Calculated properties

## D022 vanadium trialuminide, Sc incorporated on the vanadium sublattice, on 1 of 9 sublattice sites
DFT-HSE06 results
substitution energy: 0.8 eV